Computed values

Formula, Case, Theory, Mean length of its Cu-Cu bonds to the surface (before the kick) [Å], Length of its Cu-H bond to the surface (before the kick) [Å], Mean length of its H-Cu bonds to the surface (before the kick) [Å], Cu-H bond length within the group (before the kick) [Å], Total Bader charge of the group (before the kick) [e], Bader charge of the kicked Cu (before the kick) [e]
H-modified Cu(111) (4.6 H nm⁻² added to the bare surface), "recoil ejection of CuH from the surface, kick along the outward normal to the entire CuH group with the ligands it shares with neighbours, 9 Cu–Cu, 1 Cu–H and 2 H–Cu surface bonds, Cu 0.91 Å beneath the top atom, cell area 0.66 nm², 0 K", DFT (r2SCAN), 2.55, 1.74, 1.72, 1.74, -0.10, 0.17